r2SCAN+U predicts that BaAg2MnV2O8 [P-3] (remark: the magnetic order is undecided) has a net magnetic moment μ of 0.36 μB/atom.

DFT-r2SCAN gives intermetallic Ti6MnRu5 [Immm] a mass density of 8.27 g/cm³, an energy relative to competing phases of -5 meV/atom, an E_coh per atom of 5.96 eV/atom and a D(EF) of 0.24 per eV per atom.

DFT-r2SCAN gives cubic SrTiO3 [Pm-3m] a net magnetic moment μ of 0.00 μB/atom.

r2SCAN+DMFT at 600 K gives Sr4Nb4O11 (strontium niobium oxide) [P4/mmm] a proportion of states on the magnetic ions at the poorer edge of the DMFT band gap, defined as 0 if the gap is absent or set by a broad band of 0.00 %.

DFT-r2SCAN predicts that Cs2SiP2 [Ibam] has a mass density of 3.53 g/cm³, an energy relative to competing phases of -119 meV/atom and an E_coh per atom of 3.18 eV/atom.

DFT-r2SCAN gives Mn3FeGe2 (manganese iron germanide) [Amm2] a modulus of rigidity of 52 GPa and a Young's modulus E of 133 GPa.

DFT-r2SCAN gives CaFeSi2O6(11-1) [C2/c] a specific surface energy of 1.11 J m⁻².

DFT-r2SCAN predicts that Cs2SiO2(OH)2 [P-1] has an average volume per atom of 17.0 Å³ per atom.

DFT-r2SCAN predicts that Sr2NdSmMn4O12 [Cm] (remark: 4f moments left out) has a net magnetic moment μ of 0.70 μB/atom.

DFT-r2SCAN predicts that ilmenite-type lithium metaarsenate [R-3] has a net magnetic moment μ of 0.00 μB/atom.

r2SCAN+rVV10 predicts that InPO4·H2O [P-1] has a net magnetic moment μ of 0.00 μB/atom.

r2SCAN+rVV10 predicts that CdBe2Se3 (cadmium beryllium selenide) [Fdd2] has a net magnetic moment μ of 0.00 μB/atom.

r2SCAN+U gives CaCu3Sn4O12 [Im-3] a maximum local moment m_max of 0.70 μ_B, a μ0M of 0.16 T and a min(E_non-FM) − EFM of 0.6 meV per magnetic atom.

DFT-r2SCAN predicts that ZrFe6Ge6 [P6/mmm] has an E_f of -0.21 eV/atom.

G0W0 from r2SCAN (with r2SCAN's spin-orbit coupling added) predicts that Te17Se12 [P1] has a calculated direct bandgap Eg,dir (G0W0 with SOC) of 1.01 eV and a calculated energy of the minimum direct gap above Eg in G₀W₀ with SO coupling of 0.06 eV.

DFT-r2SCAN gives Sr3Bi2O6 (strontium bismuth oxide) [I4/mmm] an average volume per atom of 17.9 Å³ per atom.